DFT results

Crystal & Symmetry & System & Functional & Result \\
\hline
SrBi$_2$O$_4$ & C2/m, No. 12 & (100)-plane biaxial strain: -3%, cell clamped out of plane & rev-vdW-DF2 & energy relative to the unstrained cell 11.13 meV/atom; mean in-plane stress, positive in tension -3.143 GPa \\
B$_2$S$_2$O$_9$ & C2, No. 5 & +0.5% equibiaxial strain in (001) & rev-vdW-DF2 & energy relative to the unstrained cell 0.122 meV/atom; mean in-plane stress, positive in tension 0.845 GPa \\
SiO$_2$ & P1, No. 1 & uniaxial strain ε = -1% along [100] & r2SCAN & energy relative to the unstrained cell 0.704 meV/atom; uniaxial stress, positive in tension -1.121 GPa \\
Al5As4Sb & I-4 & +1.5% uniaxial strain along [001] & GFN1-xTB (tight binding) & energy relative to the unstrained cell 0.736 meV/atom; uniaxial stress, positive in tension 0.715 GPa \\